Simulation summary

AlB2N3 in Cmc21, at 12 GPa; AM05 (remark: doubtful); hole effective mass (harmonic mean over directions): 1.166 m_0
Nb1 O6 Pb2 Y1 in Fm-3m; PBEsol (remark: doubtful); hole effective mass (harmonic mean over directions): 1.468 m_0
Cl6 Cs2 La1 Tl1 in Fm-3m; PBE; hole effective mass (harmonic mean over directions): 0.624 m_0
Al1 Ga3 In2 P6 in Cm, -0.8% biaxial strain in the (100) plane; PBEsol; hole effective mass (harmonic mean over directions): 0.262 m_0; E(ε) − E(0): 1.475 meV/atom; half-trace of the in-plane stress tensor (compression negative): -1.293 GPa
CaF2 in Pnma, -3% uniaxial strain along [010]; PBEsol+D3(BJ); hole effective mass (harmonic mean over directions): 2.250 m_0
Tl2ZnHfS4 in C2/m; LDA; hole effective mass (harmonic mean over directions): 0.562 m_0
wurtzite AlN in P63mc, -2.4% biaxial strain in the (10-10) plane, other dimensions held; PBEsol; hole effective mass (harmonic mean over directions): 0.673 m_0; E(ε) − E(0): 18.50 meV/atom; half-trace of the in-plane stress tensor (compression negative): -12.33 GPa
Mg1 O2 Zn1 in P3m1, -2.4% biaxial strain in the (0001) plane; PBEsol; hole effective mass (harmonic mean over directions): 0.807 m_0; E(ε) − E(0): 11.43 meV/atom; half-trace of the in-plane stress tensor (compression negative): -6.328 GPa
KI in Pm-3m; LDA; hole effective mass (harmonic mean over directions): 0.760 m_0
S1 Se5 in P1, +2% uniaxial strain along [001]; rev-vdW-DF2; hole effective mass (harmonic mean over directions): 0.326 m_0; E(ε) − E(0): 1.189 meV/atom; σ (uniaxial, tension positive): 0.856 GPa
Al1 Ga1 N4 Sc2 in Imm2, +1.5% uniaxial strain along [010]; r2SCAN; hole effective mass (harmonic mean over directions): 0.362 m_0
Mo1 S1 Se1 in P63mc; PBE+D3(BJ); hole effective mass (harmonic mean over directions): 0.795 m_0